DFT results

When Ag4SiO5 [I-4] is calculated with r²SCAN, the magnetization M is 0.20 μB/atom. When NaMgZnAlTe<sub>4</sub> [I-4, #82] is calculated with r²SCAN, the magnetization M is 0.00 μB/atom.